{"formula": "baddeleyite-type HfO2", "case": "sulfur dopant on an oxygen site next to a barium dopant on a hafnium site (S_O–Ba_Hf), charge -1, spin 1/2, on the O site with 3 Hf at a mean 2.08 Å, about C1 symmetry, nucleus: O with 3 Hf at 2.06 to 2.25 Å and 1 S at 2.31 Å, 2.31 Å from the atom with the most spin", "xc": "r2SCAN on HSE06 geometries", "remark": "this charge is never the stable one", "¹⁷O quadrupole coupling constant [MHz]": -3.08, "N↑ − N↓ in the atom's Voronoi cell [electrons]": 0.282}